Within r²SCAN, the Cl$_{O}$–Si$_{Zr}$ center in monoclinic O$_{2}$Zr (+1 charge state, on the oxygen site with 3 zirconium neighbors between 2.05 and 2.16 Å) is found to have a Bader charge of Zr (one atom 4.0 Å from the defect's centre) of 2.66 e, a Bader charge of O (one atom 4.2 Å from the defect's centre) of -1.36 e, a Bader charge of O (one atom 5.1 Å from the defect's centre) of -1.35 e, a Bader charge of O (one atom 5.3 Å from the defect's centre) of -1.35 e and a Bader charge of O (one atom 5.5 Å from the defect's centre) of -1.34 e.